Crystal, Space group, System, Theory, Remark, Result, experiment
VW3, Immm, -2.4% biaxial strain in the (010) plane, GGA-PBEsol, -, calculated bandgap 0.00 eV, -
LiAgAl2Sn2Se8, No. 44, +0.5% uniaxial strain along [001], GW (G₀W₀@PBEsol), -, strong-absorption onset (α = 10 μm⁻¹) 2.689 eV; optical reflectivity at a wavelength of 589 nm 24.63 %; real refractive index (589 nm) 2.925; 589 nm extinction coefficient 0.346; real refractive index (193 nm) 2.087; 193 nm extinction coefficient 2.311, -
Co3Pd4Ni, No. 25, -0.5% uniaxial strain along [010], r²SCAN, -, density of states within about 0.2 eV of the Fermi energy 0.866 states/eV per atom; spin polarization near the Fermi level -71.54 %; maximum site-projected spin moment 2.166 μ_B, -
Y4SnTe4, C2/m, -, HSE, -, calculated bandgap 0.00 eV, -
RhGe2, No. 225, -, PET-MAD-S 1.6 (machine-learned potential), -, mean atomic volume 16.9 Å3/atom, -
MnPt3Ni4, No. 123, "+1% biaxial strain in the (001) plane, other dimensions held", HSE, not the ground state, total magnetic moment per atom 1.11 Bohr magnetons per atom, -
GeSn11, P31m, -, PET-OMAD-S (machine-learned potential), -, Voigt–Reuss–Hill shear modulus 17.20 GPa; Hill-averaged Young's modulus 45.23 GPa; second-order elastic constant C11 64.62 GPa; second-order elastic constant C12 31.00 GPa; second-order elastic constant C13 25.35 GPa; second-order elastic constant C33 73.78 GPa, -
Sr3Ta2O8, R-3m, -, r²SCAN, doubtful, m_h* (harmonic average over directions) 2.235 m₀, -
PbSiO4, No. 216, on the lattice of SnSiO4, SevenNet-l3i5 (machine-learned potential), -, lowest q = 0 optical phonon frequency ν_opt (minus sign if imaginary) -230.4 cm⁻¹, -
Mg2Cd2S3Se, No. 25, -, GGA-PBEsol, -, electron effective mass m* 0.18 m₀, -
In2GeO, No. 122, -, GGA-PBEsol, -, mean atomic volume 21.6 Å3/atom, -
MnPt2Co3, C2/m, +1.5% uniaxial strain along [010], GGA-PBEsol, -, total magnetic moment per atom 1.40 Bohr magnetons per atom, -
C4H12I4N2, No. 2, at 3 GPa, TASK, -, m_h* (harmonic average over directions) 1.213 m₀, -
Ba2ScAuO6, No. 225, -, MACE-MPA-0 (machine-learned potential), without LO-TO splitting, highest Γ-point phonon frequency 638 cm⁻¹, -
CsSbSeTe, No. 160, -, GGA-PBEsol, doubtful, m_h* (harmonic average over directions) 0.470 m₀, -
Be2Zn3Se2Te3, No. 160, -, r²SCAN, -, crystallographic density D_x 5.234 g/cm3; average nearest-neighbor distance 2.457 Å; a-axis lattice constant 4.074 Å; lattice constant c 49.99 Å; ⟨d⟩ from the Zn site to its 4 NNs 2.532 Å, -
VAu4, No. 12, "-2.4% biaxial strain in the (001) plane, other dimensions held", PBEsol+DMFT, -, largest persistent d-electron local moment in the paramagnet 2.402 μ_B; maximum short-time (τ = 0) d-shell moment 2.858 μ_B, -
RbNiF6, No. 166, -, GGA-PBEsol, -, mean atomic volume 14.9 Å3/atom, -
K2O, R-3m, -, vdW-DF-cx, doubtful: it includes the strain energy of another functional's geometry, formation energy from the elements -1.21 eV per atom, K2O (Fm-3m): formation enthalpy = -361.5 kJ/mol (298 K)
C18H10O2, No. 14, -, r2SCAN+D3(BJ), -, lowest q = 0 optical phonon frequency ν_opt (minus sign if imaginary) 23.22 cm⁻¹, -
lithium nitridoferrate(II), No. 71, -, HSE, "doubtful: the run may have ended in a false, metastable or unconverged electronic or spin state", total magnetic moment per atom 0.45 Bohr magnetons per atom, -
C4H3P3, No. 7, -, LDA, doubtful, m_h* (harmonic average over directions) 2.992 m₀, -
Sc2InTe, P63/mmc, -, SG4, -, formation energy from the elements -0.71 eV per atom, -
Hf2NbGe2, P4/mbm, -, r²SCAN, -, mean atomic volume 18.0 Å3/atom, -